Ba$_2$Rh$_3$IrO$_{12}$ (space group R3m) | r²SCAN | ⟨q$_{Bader}$⟩(Ba): 1.68 e | ⟨q$_{Bader}$⟩(Rh): 1.80 e | ⟨q$_{Bader}$⟩(Ir): 2.31 e | ⟨q$_{Bader}$⟩(O): -0.92 e
La$_2$Mg$_{15}$Zn$_2$ (space group R-3m) | r²SCAN | ⟨q$_{Bader}$⟩(La): 1.15 e | ⟨q$_{Bader}$⟩(Mg): 0.91 e | ⟨q$_{Bader}$⟩(Zn): -1.37 e
ordered W$_{0.25}$Mo$_{0.75}$ (space group Cmcm) | r²SCAN | ⟨q$_{Bader}$⟩(W): -0.15 e | ⟨q$_{Bader}$⟩(Mo): 0.05 e
BiAuTe2 (space group R-3m) | r2SCAN+rVV10 | ⟨q$_{Bader}$⟩(Bi): 0.86 e | ⟨q$_{Bader}$⟩(Au): -0.14 e | ⟨q$_{Bader}$⟩(Te): -0.36 e
Y$_3$Mg$_4$Ag (space group P4/mmm) | r²SCAN | ⟨q$_{Bader}$⟩(Y): 0.95 e | ⟨q$_{Bader}$⟩(Mg): -0.20 e | ⟨q$_{Bader}$⟩(Ag): -2.05 e
TiCoPt$_6$ (space group P4/mmm) | r²SCAN | ⟨q$_{Bader}$⟩(Ti): 1.70 e | ⟨q$_{Bader}$⟩(Co): 0.78 e | ⟨q$_{Bader}$⟩(Pt): -0.41 e
Na4BaBi2 (space group R-3m) | r2SCAN+rVV10 | ⟨q$_{Bader}$⟩(Na): 0.76 e | ⟨q$_{Bader}$⟩(Ba): 1.26 e | ⟨q$_{Bader}$⟩(Bi): -2.15 e
RbHgAuS2 (space group P2/c) | r2SCAN+rVV10 | ⟨q$_{Bader}$⟩(Rb): 0.83 e | ⟨q$_{Bader}$⟩(Hg): 0.55 e | ⟨q$_{Bader}$⟩(Au): 0.01 e | ⟨q$_{Bader}$⟩(S): -0.70 e
BaYAuSe2S (space group Cmcm) | r2SCAN+rVV10 | ⟨q$_{Bader}$⟩(Ba): 1.46 e | ⟨q$_{Bader}$⟩(Y): 1.98 e | ⟨q$_{Bader}$⟩(Au): -0.17 e | ⟨q$_{Bader}$⟩(Se): -1.10 e | ⟨q$_{Bader}$⟩(S): -1.08 e
Mg$_3$Ag$_7$In$_2$ (space group I4/mmm) | r²SCAN | ⟨q$_{Bader}$⟩(Mg): 1.58 e | ⟨q$_{Bader}$⟩(Ag): -0.69 e | ⟨q$_{Bader}$⟩(In): 0.05 e
Cu$_2$MgO$_4$ (space group I4$_1$/a) | r²SCAN | ⟨q$_{Bader}$⟩(Cu): 1.25 e | ⟨q$_{Bader}$⟩(Mg): 1.78 e | ⟨q$_{Bader}$⟩(O): -1.07 e
C$_9$H$_7$NO$_4$ (space group P2$_1$) | r2SCAN+rVV10 | ⟨q$_{Bader}$⟩(C): 0.20 e | ⟨q$_{Bader}$⟩(H): 0.19 e | ⟨q$_{Bader}$⟩(O): -0.87 e | ⟨q$_{Bader}$⟩(N): 0.36 e